When ZrFe2Co4P4 (space group Amm2) is calculated with DFT-r2SCAN, the bulk modulus B_0 is 191 GPa. When rutile MnF2 (space group P42/mnm) (element: Mn) is calculated with PBEsol+U+V, the mean U_LR is 5.67 eV, the mean linear-response V (metal–ligand) is 1.07 eV and the d-orbital contribution to the valence band maximum from PBEsol+U+V is 52 %. When LiPd2H2 (space group P-3m1) is calculated with DFT-PBEsol, the ΔH_f is -0.36 eV per atom. When Rb3Na2Gd5O10 (space group P-1) is calculated with DFT-r2SCAN, the volume per atom is 16.8 Å^3/atom.